{"compound": "amorphous SiO2 with 4.1 Si-CH3 per nm²", "system": "surface C atom (bonded to 3 H, and to C of the adsorbate; 1.8 Å below the adsorbate-free surface's top heavy atom) beside reacted benzaldehyde (turned into C8H9O (with CH3 from the slab, on Si)), coverage 0.69 per nm²", "method": "r²SCAN+rVV10", "remark": "one small patch, and a learned potential made the glass; other products may be lower", "bond length C-H [Å]": 1.09, "bond length C-C (to the adsorbate) [Å]": 1.52}